First-principles data

HSE run on MnPSeS2, atomically thin sheet (remark: not the ground state) finished: largest spin moment on one atom = 4.438 μB
HSE03 run on RbAu (Pm-3m, #221), Zn_Au defect, 1 out of 16 finished: largest spin moment on one atom = 0.016 μB
GGA-PBE run on Heusler Ni2MnSn (Fm-3m), (110) surface, 6.4 Å film (remark: doubtful: differences from other cells or methods may come from unequal k-meshes, smearings or other settings) finished: largest spin moment on one atom = 3.750 μB
GGA-PBEsol run on rutile-type VF2(001), 8.1 Å thick finished: largest spin moment on one atom = 2.212 μB
r2SCAN+rVV10 run on ilmenite-type MnSnO3, Nb_Sn defect, 1 out of 8 finished: largest spin moment on one atom = 4.155 μB
PBE+U run on Na2MnCl4 (Pbam), (010) surface, 18.1 Å film finished: largest spin moment on one atom = 4.636 μB
r2SCAN+rVV10 run on rhombohedral BiFeO3 finished: largest spin moment on one atom = 3.747 μB [measured: ordered moment = 3.75 μB (R3c, for Fe)]
PW91 run on ilmenite-type MnNiO3 (R-3) (remark: not the ground state) finished: largest spin moment on one atom = 2.864 μB [measured: ordered moment = 2.2 μB (for Mn, neutron diffraction)]